First-principles data

[DFT-r2SCAN] Ba-In-Sn compound BaInSn₆ (space group Amm2, #38): plasma frequency = 4.50 eV, Fermi velocity vF (rms) = 7.34 ×10⁵ m/s, bulk resistivity × electron mean free path = 19.2 ×10⁻¹⁶ Ω m², ωp,min = 3.82 eV, largest principal plasma frequency = 4.94 eV, product of bulk resistivity and mean free path (ρ0λ) along the optimal axis = 15.2 ×10⁻¹⁶ Ω m²
[DFT-r2SCAN] Ca-Zn compound CaZn₁₂ (space group I4/mmm, #139): reflectance at a wavelength of 450 nm = 75 %, reflectance at a wavelength of 550 nm = 74 %, reflectance at a wavelength of 633 nm = 72 %, reflectance at a wavelength of 650 nm = 72 %